Simulation summary

1. hydroxylated wurtzite ZnO(0001), with 5.6 bridging OH per nm², reaction O-ZnEt* + O → O-ZnO* + Et (ligand's substitution by a radical; following O-H* + ZnEt2 → O-ZnEt* + C2H6; the grafted Zn is bonded to one O and one OH of the surface), 1.08 nm² cell: r2SCAN+rVV10 (remark: charge probably enters the slab's conduction band, so it's sensitive to the k-mesh and method; its electronic state is in doubt; the polar slab has an unscreened field; the surface has already gained unpaired spins) ZPE shift of the initial-state adsorption energy (before reaction) 0.02 eV
2. MgF2(110) facet, ligand transfer F* + TiCl4 → Cl* + TiFCl3, which hands Cl to a top Mg atom (originally bonded to 5 F), 1.58 nm² surface cell: r2SCAN+rVV10 zero-point energy change upon adsorption prior to reaction -0.01 eV
3. hydroxylated (111) surface of bixbyite-type In2O3, bearing 3.4 bridging OH groups per square nanometre, reaction O-H* + InMe2(dmp) → O-InMe(dmp)* + CH4 (first ligand exchange; dmp = 3-dimethylaminopropyl), 1.78 nm² surface cell: r2SCAN+rVV10 (remark: a bond of the adsorbed molecule has already changed) ZPE shift of the initial-state adsorption energy (before reaction) 0.01 eV
4. clean (110) facet of rutile-structured TiO2, etch step *TiCl + HCl(g) → *TiCl-Cl + H (on 1 O) (HCl splitting its H-Cl bond; once the site has reacted with 1 HCl), 1.15 nm² surface cell: r2SCAN+rVV10 (remark: sensitive to the slab's thickness) zero-point energy change upon adsorption prior to reaction 0.03 eV
5. pristine GaAs(110), etch step *GaBr + Br2(g) → *GaBr-Br + Br (on 1 As), where Br is shared with Ga (Br2 splitting its Br-Br bond; once the site has reacted with 1 Br2), 1.35 nm² surface cell: r2SCAN+rVV10 zero-point energy term in the adsorption energy of the pre-reaction complex 0.01 eV, ZPE(product) − ZPE(separated reactants) 0.01 eV